DFT results

Calculations on an ordered monolayer of the carboxylic acid C3H6O2 (R-COOH → RCOO* + ½ H2, R = ethyl) on adsorbate-free RuAl(110) (5.32 molecules per nm², 2 per cell) with optB88-vdW on rev-vdW-DF2 geometries (remark: this kind of calculation missed its lab check; r2SCAN+rVV10's magnetism here may be an artefact; such changes were mostly too negative; noisy by about 0.05 eV) yield a work function difference (coated minus uncoated) of -1.45 eV.